Computed values

## PtPdTe3Se, neutral Te vacancy (site 1 of 3) in a sheet, 24-atom cell, from the pure elements
HSE06 results
remark: doubtful: it includes the strain energy of another functional's geometry
defect formation energy: 1.22 eV